First-principles data

Q: What does rev-vdW-DF2 give for CN adsorbed on Mo(110) with an O precoverage of 10.7 nm⁻² (1.12 nm² cell) (remark: the layer has a lower arrangement that the search missed)?
A: The smallest bond length between C of the adsorbate and Mo of the surface is 2.04 angstrom, the smallest bond length between N of the adsorbate and Mo of the surface is 2.10 angstrom and the intra-adsorbate C–N bond length is 1.26 angstrom.